Calculated properties

bismuth zinc oxyborate (space group Pba2) by r²SCAN → electronic permittivity 4.27, ionic permittivity 15.5, refractive index 2.07, birefringence 0.069, reflectance below the gap 0.121, electronic polarisability 18.2 Å³ per formula unit
Fe2InSnO6 (space group P1) by HSE → electronic permittivity 4.71, refractive index 2.17, birefringence 0.046, reflectance below the gap 0.136, electronic polarisability 15.2 Å³ per formula unit
SrMg2N2 (space group P-3m1) by r²SCAN → electronic permittivity 5.35, ionic permittivity 10.6, refractive index 2.31, birefringence 0.081, reflectance below the gap 0.157, electronic polarisability 10.1 Å³ per formula unit
IrPSe (space group Pca21) by r²SCAN → electronic permittivity 14.2, ionic permittivity 3.12, refractive index 3.77, birefringence 0.075, reflectance below the gap 0.337, electronic polarisability 9.66 Å³ per formula unit
rubidium hexafluorobismuthate (space group R-3) by HSE → electronic permittivity 2.16, refractive index 1.47, birefringence 0.019, reflectance below the gap 0.036, electronic polarisability 8.90 Å³ per formula unit
FeW3(PO4)6 (space group P1) by r²SCAN+U and HSE06 → electronic permittivity 3.40, ionic permittivity 6.25, refractive index 1.84, birefringence 0.031, reflectance below the gap 0.088, electronic polarisability 49.5 Å³ per formula unit
SrCaF4 (space group I41/amd) by r²SCAN → electronic permittivity 2.18, ionic permittivity 4.99, refractive index 1.48, birefringence 0.001, reflectance below the gap 0.037, electronic polarisability 5.97 Å³ per formula unit
BaAuF6 (space group P-1) by r²SCAN and HSE06 → electronic permittivity 3.02, ionic permittivity 5.15, refractive index 1.74, birefringence 0.284, reflectance below the gap 0.073, electronic polarisability 11.3 Å³ per formula unit
TiS3 (space group Cmcm) by r²SCAN and r²SCAN+rVV10 → electronic permittivity 9.56, ionic permittivity 3.73, refractive index 3.09, birefringence 1.036, reflectance below the gap 0.261, electronic polarisability 13.3 Å³ per formula unit
Dy(OH)2Cl (space group P21/m) by r²SCAN and r²SCAN+rVV10 → electronic permittivity 3.36, ionic permittivity 6.41, refractive index 1.83, birefringence 0.058, reflectance below the gap 0.086, electronic polarisability 7.25 Å³ per formula unit
SrHgGeSe4 (space group Ama2) by r²SCAN and r²SCAN+rVV10 → electronic permittivity 6.77, ionic permittivity 6.94, refractive index 2.60, birefringence 0.469, reflectance below the gap 0.198, electronic polarisability 30.5 Å³ per formula unit
Ba2YFe3O8 (space group P4/mmm) by r²SCAN+U and HSE06 → electronic permittivity 4.88, ionic permittivity 17.9, refractive index 2.21, birefringence 0.050, reflectance below the gap 0.142, electronic polarisability 24.5 Å³ per formula unit
Cu2ZnSiSe2S2 (space group Fmm2) by r²SCAN → electronic permittivity 7.46, ionic permittivity 2.41, refractive index 2.73, birefringence 0.125, reflectance below the gap 0.215, electronic polarisability 25.4 Å³ per formula unit
cotunnite-type stannous chloride (space group Pnma) by r²SCAN and r²SCAN+rVV10 → electronic permittivity 4.73, ionic permittivity 54.5, refractive index 2.17, birefringence 0.202, reflectance below the gap 0.137, electronic polarisability 10.4 Å³ per formula unit
davemaoite (calcium metasilicate) (space group Pm-3m) by HSE → electronic permittivity 3.44, refractive index 1.86, birefringence 0.000, reflectance below the gap 0.090, electronic polarisability 4.88 Å³ per formula unit [experiment: CaSiO3 (wollastonite, P-1): refractive index = 1.6 (at 589 nm), size of the birefringence = 0.014 (single crystal, at 589 nm)]
Hf2Ni2InSb (space group I-42d) by r²SCAN → electronic permittivity 19.8, ionic permittivity 5.25, refractive index 4.45, birefringence 0.005, reflectance below the gap 0.401, electronic polarisability 23.1 Å³ per formula unit
Sr4MnTiO8 (space group Cmmm) by HSE → electronic permittivity 4.51, refractive index 2.12, birefringence 0.038, reflectance below the gap 0.130, electronic polarisability 23.8 Å³ per formula unit
Ba3AgNb2O9 (space group C2/m) by r²SCAN and HSE06 → electronic permittivity 5.01, ionic permittivity 61.1, refractive index 2.24, birefringence 0.234, reflectance below the gap 0.146, electronic polarisability 29.8 Å³ per formula unit
Ba3P3N7 (space group P2/c) by r²SCAN → electronic permittivity 4.60, ionic permittivity 8.49, refractive index 2.15, birefringence 0.079, reflectance below the gap 0.133, electronic polarisability 25.5 Å³ per formula unit
CaLu2S4 (space group Pnma) by r²SCAN → electronic permittivity 5.69, ionic permittivity 8.87, refractive index 2.39, birefringence 0.119, reflectance below the gap 0.168, electronic polarisability 23.0 Å³ per formula unit
Ba2LaMoO6 (space group C2/m) by HSE → electronic permittivity 4.56, refractive index 2.14, birefringence 0.031, reflectance below the gap 0.131, electronic polarisability 20.7 Å³ per formula unit
Ga2AlN3 (space group Imm2) by r²SCAN → electronic permittivity 5.00, ionic permittivity 4.18, refractive index 2.24, birefringence 0.005, reflectance below the gap 0.146, electronic polarisability 9.05 Å³ per formula unit
AlCrF6 (space group R-3) by r²SCAN+U and HSE06 → electronic permittivity 2.20, ionic permittivity 2.85, refractive index 1.48, birefringence 0.008, reflectance below the gap 0.038, electronic polarisability 6.12 Å³ per formula unit
YCrO4 (space group I4122) by r²SCAN+U and HSE06 → electronic permittivity 4.04, ionic permittivity 9.55, refractive index 2.01, birefringence 0.216, reflectance below the gap 0.113, electronic polarisability 9.50 Å³ per formula unit
YAl3O6 (space group C2/c) by HSE → electronic permittivity 3.17, refractive index 1.78, birefringence 0.047, reflectance below the gap 0.079, electronic polarisability 10.7 Å³ per formula unit
SrBiO2I (space group Cmcm) by r²SCAN → electronic permittivity 4.46, ionic permittivity 8.35, refractive index 2.11, birefringence 0.143, reflectance below the gap 0.128, electronic polarisability 14.9 Å³ per formula unit
Tb3ONSe2 (space group C2/m) by HSE → electronic permittivity 5.81, refractive index 2.41, birefringence 0.086, reflectance below the gap 0.171, electronic polarisability 21.6 Å³ per formula unit
Ho3SbO3 (space group C2/m) by r²SCAN → electronic permittivity 8.01, ionic permittivity 16.4, refractive index 2.83, birefringence 0.775, reflectance below the gap 0.228, electronic polarisability 21.2 Å³ per formula unit
MgMnF5 (space group P-1) by HSE → electronic permittivity 2.16, refractive index 1.47, birefringence 0.062, reflectance below the gap 0.036, electronic polarisability 5.79 Å³ per formula unit
ZrRhAs (space group F-43m) by r²SCAN → electronic permittivity 15.4, ionic permittivity 5.98, refractive index 3.92, birefringence 0.000, reflectance below the gap 0.353, electronic polarisability 11.1 Å³ per formula unit
bismuth tantalate (space group Pnc2) by HSE → electronic permittivity 5.15, refractive index 2.27, birefringence 0.231, reflectance below the gap 0.151, electronic polarisability 11.4 Å³ per formula unit
La2BiCuS5 (space group Pnma) by r²SCAN → electronic permittivity 9.23, ionic permittivity 18.6, refractive index 3.04, birefringence 0.127, reflectance below the gap 0.255, electronic polarisability 36.0 Å³ per formula unit